Crystal; Symmetry; Case; Method; Density of states within about 0.2 eV of the Fermi level [states/eV per atom]; Mean Fermi velocity [10⁵ m/s]
PtAl₂; I4/mmm; (001) in-plane biaxial strain of -3%, no out-of-plane cell relaxation; PBEsol; 0.228; 9.473